Computed values

HSE06 predicts that CrNiTl$_{2}$F$_{6}$ [I4/mmm, tetragonal] has a calculated lowest direct bandgap of 2.62 eV and a calculated band-gap energy (incl. SOC) of 2.32 eV.
r2SCAN with spin–orbit coupling gives Bi$_{5}$AgSr$_{8}$ [I$\bar{4}$, tetragonal] a magnitude of the valence-band spin splitting of 18 meV, a linear spin-splitting coefficient for holes of 0.26 eV Å and a magnitude of the conduction-band spin splitting of 38 meV.
r2SCAN+U gives CuCr2O6 [P-1] an abs(C$_{Q}$) for Cr of 22.6 MHz and a highest ν$_{NQR}$(Cr) of 12.9 MHz.
r2SCAN+rVV10 shifted to the HSE06 gap predicts that TbCsS$_{2}$ [P6$_{3}$/mmc, hexagonal] (remark: 4f levels left out) has a threshold energy for direct absorption of 1 per micrometer of 3.70 eV, a calculated onset energy in excess of the band gap E$_{g}$ of 0.63 eV, a threshold energy for direct absorption of 10 per micrometer of 3.86 eV, an absorption coefficient at 589 nm from direct transitions of 0.00 per μm and a η$_{max}$ of an ideal 0.5 μm thick solar cell (direct transitions only) of 0.4 %.